Simulation summary

monoclinic RbAu(IO$_3$)$_4$ (C2, #5)
functional: r²SCAN
maximum polar LO phonon wavenumber: 830 cm^-1

BaNb2O6 (P-31m)
functional: r²SCAN
Nb–O nearest-neighbor distance: 1.99 Å
Ba–O nearest-neighbor distance: 2.73 Å

MgZn2O3 (Cc)
functional: r²SCAN
remark: signs depend on the cell's orientation
NLO coefficient d33: 6.57 pm/V
NLO coefficient d12: 4.37 pm/V
NLO coefficient d11: -4.25 pm/V
NLO coefficient d31: -3.11 pm/V
NLO coefficient d32: -2.90 pm/V
NLO coefficient d13: 0.01 pm/V

monoclinic KCu$_3$Te$_2$ (C2/m, #12), conduction-band electrons
functional: r²SCAN with spin–orbit coupling
remark: The undoped crystal's own electrons and holes change the coefficient by 10 μV/K or more up to 10¹⁸ per cm³ at 900 K, and the second set's often at heavier doping and lower temperature too. Those values hang on the gap, and on giving electrons and holes the same relaxation time. r2SCAN usually makes a gap too narrow. HSE06 gives these bands a gap of 1.28 eV
Seebeck coefficient at 600 K and a carrier concentration of 1e+18 cm⁻³: -458 uV/K
Seebeck coefficient at 600 K and a carrier concentration of 1e+19 cm⁻³: -284 uV/K
Seebeck coefficient at 600 K and a carrier concentration of 1e+20 cm⁻³: -176 uV/K
Seebeck coefficient at 600 K and a carrier concentration of 1e+21 cm⁻³: -60 uV/K

Cd4OF6 (P42/nmc)
functional: r²SCAN
averaged Cd self-IFC: 154 N/m
averaged O self-IFC: 181 N/m
averaged F self-IFC: 85 N/m

orthorhombic Ag$_6$SnTe$_4$ (Fmm2, #42)
functional: r²SCAN+rVV10
average phonon wavenumber: 79 cm^-1
Θ$_D$ from the first moment of the phonon DOS: 152 K
maximum phonon gap: 0 cm^-1
ZPE: 14.7 meV atom⁻¹
constant-volume specific heat (Cv, 298 K): 0.212 kJ/(kg K)

orthorhombic ScIrGe (Pnma, #62), conduction-band electrons
functional: HSE06 with spin–orbit coupling
Seebeck coefficient at 900 K and a carrier concentration of 1e+18 cm⁻³: 16 uV/K
Seebeck coefficient at 900 K and a carrier concentration of 1e+19 cm⁻³: 14 uV/K
Seebeck coefficient at 900 K and a carrier concentration of 1e+20 cm⁻³: -1 uV/K
Seebeck coefficient at 900 K and a carrier concentration of 1e+21 cm⁻³: -90 uV/K

InAlTe3 (Cc), at 600 K
functional: r²SCAN+rVV10
50% quantile of the κ$_L$-weighted phonon frequency distribution: 25 cm^-1
90% quantile of the κ$_L$-weighted phonon frequency distribution: 52 cm^-1